First-principles data

PBE+D3(BJ) run on sodium tetrachloroindate (P3m1, No. 156), using the NaInBr4 cell parameters finished: elastic constant C11 = 10.36 GPa, elastic constant C12 = 1.57 GPa, elastic constant C13 = -18.84 GPa, elastic constant C33 = -33.68 GPa, elastic constant C44 = 2.74 GPa
LDA run on Cs4As3Cl3 (Cm, No. 8) (remark: doubtful) finished: hole mass (harmonic mean over directions) = 5.990 m_e
PBEsol run on AlRuBi2O6 (R-3, No. 148) finished: density = 9.295 g/cm³, mean distance to the nearest neighbour = 2.020 Å, lattice constant a = 5.590 Å, lattice constant c = 12.71 Å, mean distance from the Ru site to its 6 nearest neighbours = 2.050 Å
PBE run on Ca2Ni12As4P3 (P-6) finished: formation energy = -0.56 eV/atom
PBE run on Cu3AgCo (Imm2, No. 44) finished: density of states within about 0.2 eV of the Fermi level = 0.899 states/eV per atom, spin polarisation near the Fermi level = -64.59 %, largest spin moment on one atom = 1.619 μB
SevenNet-0 (machine-learned potential) run on Sn2GeSi3N8 (Pm, No. 6), -1.2% [001] uniaxial strain finished: energy relative to the unstrained cell = 0.870 meV/atom, uniaxial stress, positive in tension = -1.715 GPa
r2SCAN run on cadmium sulphide (P63mc, No. 186) finished: shear modulus (Hill average) = 17.00 GPa, Young's modulus (Hill average) = 46.64 GPa, elastic constant C11 = 84.92 GPa, elastic constant C12 = 52.74 GPa, elastic constant C13 = 43.73 GPa; vs experiment: CdS (hexagonal, P63mc): shear modulus 15 GPa (polycrystal, 293 K), Young's modulus 42 GPa (293 K, polycrystal average from single-crystal data)
PET-OMat-S (machine-learned potential) run on AlCuPt (F-43m, No. 216) finished: formation energy = -0.45 eV/atom